Ba2RuSnO6 (P4/mmm) / MACE-MPA-0 (machine-learned potential) / C44: 78.01 GPa / Poisson's ratio (Voigt–Reuss–Hill average): 0.278 / longitudinal wave velocity of the polycrystalline aggregate: 5.885 km/s / transverse wave speed cT in a polycrystalline solid: 3.265 km/s / θD from elastic constants: 448.0 K